Calculated properties

We ran r2SCAN on CaMgGa3 (I-4m2) and found that its EFG Vzz (Ca) is 1.27 ×10²¹ V/m², its ηQ(Ca) is 0.00, its Ca quadrupolar coupling constant CQ (absolute value) is 1.25 MHz, its highest zero-field quadrupole resonance frequency of the Ca nuclei is 0.269 MHz, its EFG Vzz (Mg) is -1.28 ×10²¹ V/m² and its ηQ(Mg) is 0.00. When Mg5CuGa2 (P63/mmc) is calculated with r2SCAN, the heat of formation is -0.13 eV atom⁻¹.